Simulation summary

crystal, method, remark, Ec − EF at the interface [eV], EF − Ev at the interface [eV]
LaSi2/ZnTe(001) stack, r2SCAN with HSE06 band edges, this method failed a lab check: a barrier's change between two contacts on one III–V crystal; this method failed a lab check: a barrier's change between two nitrides or other such compounds on Si or Ge, 0.61, 1.35
trigonal SnS2(0001) covered by monoclinic NbTe2(20-1), r2SCAN+rVV10 with HSE06 band edges, this method failed a lab check: a barrier's change between two metals on one substrate, 0.28, 2.01
t-HfO2(100) covered by tetragonal Nb5Ge3(110), r2SCAN+rVV10 with HSE06 band edges, this method failed a lab check: a barrier's change between two metals on one substrate, 2.13, 4.17
Ti5Ge3/3C-SiC(110) stack, r2SCAN with HSE06 band edges, this method failed its lab check, 0.06, 2.17